AgCoH₆K₂ in P3̄m1, trigonal, (112̄0)-oriented surface, 11.2 Å thick; HLE17; EA 2.57 eV
Br₆SeTl₂ in I4/m, tetragonal, (101)-oriented surface, 11.8 Å thick; LDA; EA 4.97 eV
O₄SnZr in C2/c, monoclinic, (001)-oriented surface, 7.6 Å thick; HISS; EA 3.13 eV
KAgSe in P4/nmm, (100) surface, 13.3 Å film; r2SCAN+D3(BJ)-ATM; EA 2.70 eV
ordered Mg₀.₂₅Zn₀.₇₅S₀.₂₅Se₀.₇₅ in Cm, monoclinic, (010)-oriented surface, 10.0 Å thick; HSE06; EA 3.31 eV
Mg2Cd3S4Se in Imm2, (100) surface, 8.2 Å film; r2SCAN; EA 3.83 eV
Si in P21/m, (100) surface, 14.2 Å film, hydrogen-capped; HISS; EA 3.78 eV
elpasolite CrF₆NaRb₂, (110)-oriented surface, 8.9 Å thick; r2SCAN+rVV10; EA 2.47 eV
ordered Sr₀.₇₅Ca₀.₂₅S in P4/mmm, tetragonal, (110)-oriented surface, 8.8 Å thick; HISS; EA 1.48 eV
NaTmS2O8 in P21/m, (010) surface, 6.9 Å film; HSE06; EA 4.05 eV
cobalt phosphoselenide (CoPSe) in Pca2₁, orthorhombic, (100)-oriented surface, 11.0 Å thick; LDA; EA 5.17 eV
ordered Mg₀.₂Hg₀.₆Zn₀.₂Te in R3m, rhombohedral, (112̄0)-oriented surface, 9.1 Å thick; PBEsol; EA 4.07 eV
BiS₆Sc₃ in P2₁/m, monoclinic, (010)-oriented surface, 3.8 Å thick; TM; EA 4.00 eV
Cs₄O₄Ru in I4/m, tetragonal, (001)-oriented surface, 11.8 Å thick; HSE06 (remark: not the ground state); EA 0.93 eV
Te in P212121, (010) surface, 12.7 Å film; r2SCAN; EA 4.15 eV; vs lab value: Te (P3121): electron affinity = 4.6 eV
ordered NbMoS₁.₅Se₂.₅ in Cm, monoclinic, free-standing 2D crystal, 2-layer-thick film; r2SCAN+rVV10 (remark: doubtful); EA 5.80 eV
AgAuCl₆Fr₂ in I4/mmm, tetragonal, (100)-oriented surface, 14.5 Å thick; HSE06; EA 4.80 eV
PS₄Sr in P1̄, triclinic, (010)-oriented surface, 12.7 Å thick; HSE06; EA 3.67 eV
MgCdSe2 in Cm, (010) surface, 8.5 Å film; LDA; EA 4.17 eV
Hg2ZnSTe2 in P3m1, (11-20) surface, 8.7 Å film; TASK; EA 3.84 eV
Mg₂Pb₃S₃Se₂ in R3m, rhombohedral, (112̄0)-oriented surface, 8.1 Å thick; PBEsol (remark: doubtful: the cells may differ in a second way, such as a distortion that only some of them made, so their differences needn't come from the stated change); EA 3.40 eV
In2AlAs3 in C2221, (110) surface, 5.6 Å film; r2SCAN (remark: doubtful: the cells may differ in a second way, such as a distortion that only some of them made, so their differences needn't come from the stated change); EA 3.87 eV
Al₄NP₃ in R3m, rhombohedral, (112̄0)-oriented surface, 5.5 Å thick; optB88-vdW; EA 4.84 eV
AgCuIn₂Te₄ in I4̄2m, tetragonal, (100)-oriented surface, 12.6 Å thick; LDA; EA 4.89 eV
melilite-type Ba₂CuGe₂O₇, (100)-oriented surface, 4.2 Å thick; PBEsol; EA 3.86 eV
Ag₂HgSeSiTe₃ in Cm, monoclinic, (010)-oriented surface, 13.1 Å thick; HISS; EA 4.35 eV
Cl₂PtTe, neutral tellurium-site vacancy in a sheet, 32-atom host supercell; HISS (remark: doubtful); EA 5.05 eV
Fr2RbNbTe4 in I-42m, (100) surface, 13.8 Å film; BEEF-vdW (remark: doubtful: the cells may differ in a second way, such as a distortion that only some of them made, so their differences needn't come from the stated change); EA 3.82 eV
BaNb₂O₈Sn in C2/m, monoclinic, (100)-oriented surface, 13.5 Å thick; HSE03; EA 4.14 eV
CuSScSe in C2/m, monoclinic, (001)-oriented surface, 11.7 Å thick; HSE06; EA 3.45 eV
Cd₃S₂Se in Cc, monoclinic, (010)-oriented surface, 7.3 Å thick; PBEsol; EA 4.37 eV
Cu₃Nb₂O₈ in P1̄, triclinic, (010)-oriented surface, 4.8 Å thick; r2SCAN (remark: not the ground state); EA 7.09 eV